Computed values

- monoclinic Ca₂CuTaO₆ [P2₁/m, monoclinic]: DFT (r2SCAN) colour CIELAB (L*) 54, colour CIELAB (a*) -1, colour CIELAB (b*) 18, colour CIELAB (C*) 18
- orthorhombic SrNi₅As₃ [Cmcm, orthorhombic]: DFT (r2SCAN) colour CIELAB (L*) 79, colour CIELAB (a*) -1, colour CIELAB (b*) 12, colour CIELAB (C*) 12
- ScZr2 [P6/mmm]: DFT (r2SCAN) colour CIELAB (L*) 79, colour CIELAB (a*) 0.00, colour CIELAB (b*) -7, colour CIELAB (C*) 7
- monoclinic Ca₂In₄Bi₃ [C2/m, monoclinic]: r2SCAN+rVV10 colour CIELAB (L*) 88, colour CIELAB (a*) 0.00, colour CIELAB (b*) -1, colour CIELAB (C*) 1
- Sc5CSe5 [C2/m]: DFT (r2SCAN) colour CIELAB (L*) 63, colour CIELAB (a*) 0.00, colour CIELAB (b*) -3, colour CIELAB (C*) 3
- YMgCo2Ge2 [P-3m1]: DFT (r2SCAN) colour CIELAB (L*) 72, colour CIELAB (a*) 1, colour CIELAB (b*) 8, colour CIELAB (C*) 8
- Cu5Au2Al2 [C2/m]: DFT (r2SCAN) colour CIELAB (L*) 87, colour CIELAB (a*) -4, colour CIELAB (b*) 16, colour CIELAB (C*) 16
- LaAgAs [P63/mmc]: DFT (r2SCAN) colour CIELAB (L*) 72, colour CIELAB (a*) -5, colour CIELAB (b*) 1, colour CIELAB (C*) 5
- rhombohedral CaAg₃Te₃ [R-3, rhombohedral]: r2SCAN+rVV10 colour CIELAB (L*) 48, colour CIELAB (a*) -3, colour CIELAB (b*) -15, colour CIELAB (C*) 15
- cubic TaFe₄Ru [F-43m, cubic]: DFT (r2SCAN) colour CIELAB (L*) 82, colour CIELAB (a*) -2, colour CIELAB (b*) 1, colour CIELAB (C*) 2
- trigonal YMgCu₂Si₂ [P-3m1, trigonal]: DFT (r2SCAN) colour CIELAB (L*) 73, colour CIELAB (a*) 3, colour CIELAB (b*) 0.00, colour CIELAB (C*) 3
- orthorhombic BaPd₃In₅ [Cmcm, orthorhombic]: DFT (r2SCAN) colour CIELAB (L*) 79, colour CIELAB (a*) 5, colour CIELAB (b*) 6, colour CIELAB (C*) 8